Crystal	Symmetry	Theory	Result
Y3Zn2In3	Cmcm	r²SCAN	spontaneous magnetization 0.056 T; spin polarization P at the Fermi energy 27 %
Sc7GaS5	No. 63	r²SCAN	nearest-neighbour bond length d(Sc–S) 2.52 Å; nearest-neighbour bond length d(Sc–Ga) 2.77 Å
LaZrP2	R-3m	r²SCAN	reflectivity for light of wavelength 450 nm 37 %; reflectivity for light of wavelength 550 nm 38 %; reflectivity for light of wavelength 633 nm 33 %; reflectivity for light of wavelength 650 nm 32 %
Y2Zn15Ga2	No. 166	r²SCAN	bulk elastic modulus 93 GPa
Ba2LuCmO6	No. 225	r²SCAN	abs. cross section per particle volume (small sphere in water, 400–700 nm) 8.3 μm²/μm³; abs. cross section per particle volume (small sphere in water, 700–1350 nm) 24 μm²/μm³
C19H15BrO3	No. 2	r2SCAN+rVV10 shifted to the HSE06 gap	photon energy hν at the 1 per micron onset of direct absorption 3.06 eV; calculated optical absorption onset relative to Eg 0.03 eV; photon energy hν at the 10 per micron onset of direct absorption 3.21 eV; linear absorption coefficient (direct transitions, 589 nm) 0.00 per μm; ideal solar cell efficiency for a 0.5 μm thick absorber with direct absorption only 3.9 %
Cs3PdF6	No. 128	r²SCAN	⟨V_Bader⟩(Cs) 35.4 Å3; ⟨V_Bader⟩(Pd) 12.4 Å3; ⟨V_Bader⟩(F) 16.2 Å3
Ba2AlTaO6	Fm-3m	HSE	calculated energy band gap 5.18 eV